Computed values

Compound, Symmetry, System, Theory, Remark, Result
tetragonal TiCrN, P4/nmm, -, PBEsol, -, density of states within about 0.2 eV of the Fermi energy 0.605 states/eV per atom; shear modulus (VRH average) 167.2 GPa; Young's modulus (Voigt–Reuss–Hill average) 417.8 GPa; elastic constant C11 505.9 GPa; elastic constant C12 167.3 GPa; elastic constant C13 156.0 GPa
monoclinic SrBi2O4, C2/m, "substitutional P impurity at the O site (site 2 of 4), 1 in 16", SevenNet-l3i5 (machine-learned potential), doubtful: it includes the strain energy of another functional's geometry, substitution energy E_sub 3.7 eV
BaCa3La2Nb2O12, Pm, -, HSE06, doubtful: the cell and its end members may not have kept one structure, enthalpy of mixing ΔH_mix from the C2/m end members Ba2LaNbO6 and Ca2LaNbO6 18.30 meV/atom
trigonal CoAg2Cu3(10-10) surface, P-3m1, 9.2 Å film, r2SCAN, -, γ_surf 1.2 J m-2